Formula & Case & Theory & Remark & Segregation energy from the same defect in bulk NiSi2 (negative if bound) [eV] \\
\hline
diffusion of the interstitial N along the coincidence interface of Si-terminated NiSi2(111) with Ti-terminated TiN(111) & 7:12 lattice match, 10.9° rotation, strains of -2.8% and -2.8% in TiN & DFT-PBEsol & the same calculation in r2SCAN missed its lab check; an idealized interface & -2.21 \\